Computed values

Within HSE06 hybrid DFT, PdTe [R3m] is found to have a lowest q = 0 optical phonon frequency ν_opt (minus sign if imaginary) of 78.04 cm-1.

Within r2SCAN meta-GGA, Ba2SrAl2As4 (barium strontium aluminum arsenide) [C2/m] is found to have a lowest q = 0 optical phonon frequency ν_opt (minus sign if imaginary) of 52.92 cm-1, an average lattice thermal conductivity at 300 K of 2.403 W/m-K and a lattice thermal conductivity (κxx + κyy + κzz)/3 at 300 K with one isotope per element of 2.409 W/m-K.

Within r2SCAN meta-GGA, CsCaI3 (cesium calcium iodide) [Cmcm] (using the CsPbI3 cell parameters) is found to have a lowest q = 0 optical phonon frequency ν_opt (minus sign if imaginary) of 30.04 cm-1, an ε∞ (isotropic average) of 3.208 and a direction-averaged n(0) of 1.791.

Within DFT (PBEsol), Na2NiO2 [P-3m1] is found to have a lowest q = 0 optical phonon frequency ν_opt (minus sign if imaginary) of 118.7 cm-1.

In3AlP2As2 [C2] was studied in SevenNet-0 (machine-learned potential), where its lowest q = 0 optical phonon frequency ν_opt (minus sign if imaginary) equals 69.27 cm-1.

Within MACE-MPA-0 (machine-learned potential), intermetallic Zr4CdGa [I422] (ε_[110] = +2%, uniaxial) is found to have a lowest q = 0 optical phonon frequency ν_opt (minus sign if imaginary) of 49.23 cm-1.

SrMg2H6 (strontium magnesium hydride) [P4/mmm] (pressure: 12 GPa) was studied in optB86b-vdW, where its lowest q = 0 optical phonon frequency ν_opt (minus sign if imaginary) equals -273.0 cm-1.

intermetallic Nb2Pd [Fmmm] was studied in DFT (PBEsol), where its lowest q = 0 optical phonon frequency ν_opt (minus sign if imaginary) equals 87.00 cm-1.